Computed values

We ran transition-state theory on HSE06-D3(BJ)//r2SCAN+rVV10 on the reaction [C4H12NSi]* + Mo(cht)(CO)3 → [C4H12NSi]Mo(cht)(CO)2* + CO (Mo(cht)(CO)3 = tricarbonyl(cycloheptatriene)molybdenum) at a full inhibitor layer of bis(dimethylamino)dimethylsilane (bound by SiMe2(NMe2)2 + H* → SiC4H12N* + C2H7N; 2.1 per nm²), less one molecule per cell, on amorphous SiO2 surface bearing 4.1 OH groups per nm² (10 Pa gas pressure, 1.45 nm² cell) (remark: not checked against measurements; a lower path may exist; from a constrained structure, not a true saddle; one patch of a glass that a learned potential made; the constraint may raise the top; the reference layer relaxed to a lower form; the slab has a lower form; with estimated vibrations) and found that its common logarithm of the forward reaction rate coefficient (per second, from the adsorbed state) at 250 °C is -6.9.
When the reaction AlMe2(OiPr) → C5H12AlO* + H* (by C-H scission; AlMe2(OiPr) = isopropoxodimethylaluminium) at a full inhibitor layer of acetic acid (bound by AcOH → C2H3O2* + ½ H2; 6.7 per nm²), less one molecule per cell, on clean Cu(111) (10 Pa gas pressure, 1.48 nm² cell) is calculated with transition-state theory on rev-vdW-DF2//r2SCAN+rVV10 (remark: not checked against measurements; the inhibitors move aside, over an unknown barrier; with estimated vibrations), the common logarithm of the forward reaction rate coefficient (per second, from the adsorbed state) at 250 °C is -1.1.
We ran transition-state theory on optB88-vdW//r2SCAN+rVV10 on the reaction Mo(C6H6)2 → Mo(C6H6)* + C6H6 at a full inhibitor layer of acetylacetone (enol) (bound by Hacac + OH* → C5H7O2* + H2O; 3.6 per nm²) on amorphous Al2O3 surface bearing 7.2 OH groups per nm² (10 Pa gas pressure, 1.11 nm² cell) (remark: not checked against measurements; a higher saddle may lie on the way; from a constrained structure, not a true saddle; one patch of a glass that a learned potential made; the slab has a lower form; with estimated vibrations) and found that its common logarithm of the forward reaction rate coefficient (per second, from the adsorbed state) at 250 °C is -29.2.
When the reaction [C4H9S]* + SiH3(NiPr2) → NiPr2* + [C4H9S]SiH3 (SiH3(NiPr2) = (diisopropylamino)silane) at a full inhibitor layer of butanethiol (bound by BuSH → C4H9S* + ½ H2; 5.7 per nm²) on clean Ru(0001) (10 Pa gas pressure, 1.57 nm² cell) is calculated with transition-state theory on optB88-vdW//r2SCAN+rVV10 (remark: not checked against measurements; from a constrained structure, not a true saddle; with estimated vibrations), the common logarithm of the forward reaction rate coefficient (per second, from the adsorbed state) at 250 °C is -51.6.